Calculated properties

| Crystal | Space group | System | Method | Result |
|---|---|---|---|---|
| In4GaP5 | I-4 | - | PBEsol | lowest optical phonon at the zone centre (negative if imaginary) 76.01 cm⁻¹ |
| silver indium selenide | R-3m, no. 166 | -1.5% uniaxial strain along [1-100] | PET-OMAD-S (machine-learned potential) | lowest optical phonon at the zone centre (negative if imaginary) 63.35 cm⁻¹ |
| BePb3S4 | I-42m | - | PET-OMAD-S (machine-learned potential) | lowest optical phonon at the zone centre (negative if imaginary) -50.96 cm⁻¹ |
| AlInSb2 | R3m, no. 160 | - | LDA | lowest optical phonon at the zone centre (negative if imaginary) 30.01 cm⁻¹ |
| germanium dioxide | Pna21, no. 33 | - | PBEsol | lowest optical phonon at the zone centre (negative if imaginary) 85.07 cm⁻¹ |
| CaSSeY | R3m, no. 160 | +2.4% shear strain between [0001] and [1-100] | MACE-MPA-0 (machine-learned potential) | lowest optical phonon at the zone centre (negative if imaginary) 125.8 cm⁻¹ |
| MoTaW2 | Fm-3m, no. 225 | - | optB88-vdW | lowest optical phonon at the zone centre (negative if imaginary) 161.8 cm⁻¹ |
| CsLiZrF6 | P312 | - | HSE06 | lowest optical phonon at the zone centre (negative if imaginary) 43.51 cm⁻¹ |
| Al2CoCuNi | P3m1, no. 156 | +3% shear strain between [0001] and [1-100] | PET-OMat-S (machine-learned potential) | lowest optical phonon at the zone centre (negative if imaginary) 131.7 cm⁻¹ |
| CsLiZnSe2 | I-4m2 | - | WC | lowest optical phonon at the zone centre (negative if imaginary) 58.51 cm⁻¹ |
| AsNiY | P63/mmc, no. 194 | - | HSE06 | lowest optical phonon at the zone centre (negative if imaginary) 79.07 cm⁻¹ |
| Hf3MgN4 | Pm-3m, no. 221 | +3.6% shear strain between [001] and [110] | PBEsol | lowest optical phonon at the zone centre (negative if imaginary) 137.0 cm⁻¹ |
| Ge8SiSn3 | P3m1, no. 156 | - | PBEsol | lowest optical phonon at the zone centre (negative if imaginary) 31.76 cm⁻¹ |
| Ag2SrTe2 | I4/mmm, no. 139 | - | PET-OMAD-S+D3(BJ) (machine-learned potential) | lowest optical phonon at the zone centre (negative if imaginary) 74.87 cm⁻¹ |
| Ca2CdS2Se2Zn | C2, no. 5 | - | PBEsol | lowest optical phonon at the zone centre (negative if imaginary) 52.20 cm⁻¹; mean electronic relative permittivity 5.352; long-wavelength refractive index (mean over directions) 2.313 |
| PS2 | C2/m | - | rVV10 | lowest optical phonon at the zone centre (negative if imaginary) -194.9 cm⁻¹ |